DFT results

| Formula | Symmetry | Functional | Remark | ΔE<sub>mix</sub> vs. Fm-3m NaF and Fm-3m NaBr [meV per atom] |
|---|---|---|---|---|
| Na<sub>4</sub>BrF<sub>3</sub> | Pm-3m, cubic | PBE | doubtful: the cell and its end members may not have kept one structure | 191.9 |